Simulation summary

| formula | space group | case | method | surface energy per unit area [J m⁻²] |
|---|---|---|---|---|
| Y₇Ru₂Te₂ (010) surface | Imm2, No. 44 | terminated by a half-occupied layer of YTe₂ over Y | r2SCAN | 0.71 |
| Zr₃Ru₃Ge₂Si (10-10) surface | P-62m, No. 189 | terminated by Zr over Ge | r2SCAN | 2.34 |
| Zr₂Ag (001) surface | I4/mmm, No. 139 | terminated by a half-occupied layer of Ag over Zr | r2SCAN | 1.37 |
| Mn(PO₄)F (01-1) surface | P-1, No. 2 | terminated by a half-occupied layer of O over P, a half-occupied layer of O and 2 O | r2SCAN+U | 0.78 |
| BaZn(CN₂)₂ (010) surface | Pbca, No. 61 | terminated by ZnN₂ over C | r2SCAN | 0.53 |
| BaAuScTe₃ (100) surface | P2₁/m, No. 11 | terminated by Au over Te | r2SCAN+rVV10 | 0.57 |
| DyPd₂Ga (100) surface | Pnma, No. 62 | terminated by Dy over Ga | r2SCAN | 1.43 |
| CuP₁₀ (-111) surface | P-1, No. 2 | terminated by P over 2 Cu | r2SCAN+rVV10 | 0.30 |
| RhH | Fm-3m | (110) surface, ending in RhH over RhH | r2SCAN | 1.73 |
| Sc₅SiTe₄ (110) surface | I4/m, No. 87 | terminated by Te over Sc and Te | r2SCAN | 0.54 |
| UNi₂Ge₂ (101) surface | I4/mmm, No. 139 | terminated by a half-occupied layer of U over Ni | r2SCAN | 1.61 |
| Y₅Al₄ (010) surface | C2/m, No. 12 | terminated by Y₅Al₄ over Y₅Al₄ | r2SCAN | 1.30 |
| Sr₂MnWO₆ (001) surface | P2₁/c, No. 14 | terminated by a half-occupied layer of Sr over O | r2SCAN+U | 1.27 |
| Ca₅Ge₃ (112) surface | I4/mcm, No. 140 | terminated by a half-occupied layer of Ca over Ca | r2SCAN | 0.76 |
| Sb2F7 | P21/m | (101) surface, ending in F over 3 F | r2SCAN+rVV10 | 0.22 |
| Ca₃Ni₂O₇ (110) surface | Cmc2₁, No. 36 | terminated by O (out of CaO) over Ca (out of CaO) and O | r2SCAN | 1.29 |
| CdZn₃O₄ (010) surface | Pmn2₁, No. 31 | terminated by Zn₂O₂ over O | r2SCAN | 1.09 |
| trigonal potassium hexafluorogermanate (10-10) surface | - | terminated by K over F | r2SCAN | 0.27 |
| Ta₂V₂C₃ (100) surface | C2/m, No. 12 | terminated by a half-occupied layer of C over Ta | r2SCAN | 3.19 |
| Na2PdF4 | P21/c | (001) surface, ending in F over Na | r2SCAN | 0.33 |
| α-RhBi₂ (001) surface | - | terminated by Bi over Bi and Rh | r2SCAN | 0.76 |
| NaCl-type thulium arsenide (110) surface | - | terminated by a half-occupied layer of TmAs over TmAs | r2SCAN | 1.22 |
| Li₂AgGe (0001) surface | R-3m, No. 166 | terminated by Li over Ag | r2SCAN | 0.53 |
| alpha-mercuric iodide (114) surface | - | terminated by a half-occupied layer of I over a half-occupied layer of Hg, a half-occupied layer of I and I | r2SCAN+rVV10 | 0.21 |